Calculated properties

With r2SCAN meta-GGA, we obtain for LaGeSi (I-4m2) a bulk modulus K of 73 GPa. With r2SCAN meta-GGA, we obtain for AcAuSbH (P3m1) a bulk modulus K of 71 GPa. Calculations on Sr2CoB10 (Pbam) with r2SCAN meta-GGA yield a bulk modulus K of 160 GPa. Calculations on La5P4O (I4) with r2SCAN+rVV10 yield a bulk modulus K of 69 GPa.